SiClI3 adsorbed on Ni/Si-terminated NiSi(111)
functional: rev-vdW-DF2
shortest I–Si bond length between adsorbate and surface: 3.08 Å
intra-adsorbate Cl–Si bond length: 2.05 Å
max. Si-I bond length (adsorbate): 2.52 Å

CH3I adsorbed on Si-terminated tetragonal WSi2(112)
functional: rev-vdW-DF2
shortest I–Si bond length between adsorbate and surface: 2.97 Å
max. C-H bond length (adsorbate): 1.10 Å
intra-adsorbate C–I bond length: 2.16 Å

atomic I adsorbed on Si-terminated C54-TiSi2(111) precovered with 15.4 Si per nm², 1.36 nm² cell
functional: rev-vdW-DF2
remark: the surface itself rearranges; the layer rearranges into a lower form than its reference; the layer is metastable
shortest I–Si bond length between adsorbate and surface: 2.48 Å